First-principles data

Crystal & Space group & System & Method & Density of states within about 0.4 eV of the Fermi level [states/eV per atom] \\
\hline
tetragonal PtRh₂S₄ & I4₁/amd, #141 & point defect V_S⁰, 28-atom host supercell & HSE06 & 0.419 \\
WAs2 & C2/m & Br substituting for As (6-fold site), 12.5% Br & r2SCAN+SOC & 0.416 \\